Calculated properties

Calculations on In2ScAlN4 (Cm, monoclinic) (+1% uniaxial strain along [100]) with PBE yield a volume per atom of 14.3 A^3/atom.

Calculations on GaB5N4P2 (Amm2) (at 2 GPa) with MACE-MPA-0+D3(BJ) (machine-learned potential) (remark: doubtful: it relaxed to a cell whose proportions differ from the given one's by over 8%) yield a volume per atom of 11.2 A^3/atom.

Calculations on In2AlN3 (I-4m2, tetragonal) with PBEsol yield a volume per atom of 13.6 A^3/atom.

With PBEsol, we obtain for PbSnHf2O6 (P4/mmm, tetragonal) (at 9 GPa) a volume per atom of 13.2 A^3/atom.

With PET-OMat-S (machine-learned potential), we obtain for SrMn2As2 (P-3m1) (+2% biaxial strain in the (0001) plane) (remark: not the ground state) a volume per atom of 21.9 A^3/atom.

Calculations on Sr2ZrRuO6 (I4/m, tetragonal) (-1.5% biaxial strain in the (001) plane) with r2SCAN yield a volume per atom of 12.8 A^3/atom.

Calculations on Zr2NiP (P21/m) (+1.6% biaxial strain in the (001) plane) with MACE-MPA-0 (machine-learned potential) yield a volume per atom of 16.9 A^3/atom.

With PBE, we obtain for In2Al5As5Sb2 (R3m, rhombohedral) (-2% biaxial strain in the (0001) plane) a volume per atom of 26.2 A^3/atom.

Calculations on InAlP2 (P-6m2, hexagonal) with RPBE yield a volume per atom of 23.7 A^3/atom.

Calculations on Cs2AuCuO4 (Amm2, orthorhombic) with LDA+U yield a volume per atom of 21.3 A^3/atom.

With LDA, we obtain for LiNO3 (R-3c, rhombohedral) a volume per atom of 8.7 A^3/atom.

With PBEsol, we obtain for KLaTi2O6 (P4/mmm, tetragonal) (started as Cm) a volume per atom of 11.8 A^3/atom.

With PBE, we obtain for Dy4MnAl12 (Im-3m) a volume per atom of 18.9 A^3/atom.

Calculations on HgZn3S4 (P3m1, trigonal) with Stillinger-Weber (force field) yield a volume per atom of 21.1 A^3/atom.

With LDA, we obtain for W3Mo (Pm-3m, cubic) a volume per atom of 15.6 A^3/atom.

Calculations on TiSi2O6 (C2, monoclinic) with LDA yield a volume per atom of 13.2 A^3/atom.